Calculated properties

We ran r2SCAN molecular dynamics on one impact of a neutral 25 eV Ar atom on bare Al(100) (incident along the normal, on a line that passes 1.06 Å from Al at the top and 1.96 Å from Al at the top, slab at 0 K, depths below the host's highest atom, negative above it) (remark: one trajectory, not a mean) and found that its projectile dNN (t = 1.2 fs) is 3.87 Å, its projectile dNN (t = 7.1 fs) is 3.25 Å, its projectile dNN (t = 13 fs) is 2.65 Å, its projectile dNN (t = 19.1 fs) is 2.09 Å, its projectile dNN (t = 25.8 fs) is 1.69 Å and its projectile dNN (t = 27.3 fs) is 1.66 Å.

When a S-on-C substitution paired with a vanadium-on-Si substitution in 4H-SiC in P63mc (4H polytype, charge +2, spin 1/2, on the quasi-cubic site of C and the quasi-cubic site of Si, about Cs symmetry, nucleus: V with 4 C at 1.88 to 2.33 Å, 1 S at 2.38 Å and 1 Si at 2.61 Å, part of the defect and with the most spin) is calculated with HSE06, the Voronoi atomic spin population ρ is 0.985 electrons, the Ns↑ − Ns↓ in the atom's PAW sphere is 0.007 electrons and the d-orbital spin population in the atom's PAW sphere is 0.953 electrons.

When an Ag-on-Ga substitution in zinc-blende GaP (N↑ − N↓ equivalent to 1 μB at q = -1 and 0 μB at q = -2) is calculated with DD-r2SCAN (remark: such values missed their lab check), the reorganisation energy λ for q = -1, starting at the q = -2 equilibrium geometry is 0.13 eV, the dimensionless Huang–Rhys coupling constant S for the defect relaxing in charge state -1 from its charge -2 geometry is 6.4, the effective harmonic phonon energy of the q = -1 potential energy curve in the -1/-2 configuration coordinate diagram is 17 meV, the reorganisation energy λ for q = -2, starting at the q = -1 equilibrium geometry is 0.13 eV, the dimensionless Huang–Rhys coupling constant S for the defect relaxing in charge state -2 from its charge -1 geometry is 6.6 and the effective harmonic phonon energy of the q = -2 potential energy curve in the -1/-2 configuration coordinate diagram is 18 meV.

When the band of the wag of NH2 bonded to Ru and Si (mixed with the twist of NH2 bonded to Ru and Si; one mode per cell) at the reacting site after the step Ru(chd)(CO)3 → Ru(chd)(CO)2* + CO (chd = 1,3-cyclohexadiene) on (0001)-oriented β-Si3N4 with 6.0 NH2 and 6.0 NH surface species per nm² (1.5 nm² supercell) is calculated with PBEsol (remark: not checked against measurements; the product may have lower forms), the surface-normal component of the infrared intensity per cell is 48 km/mol.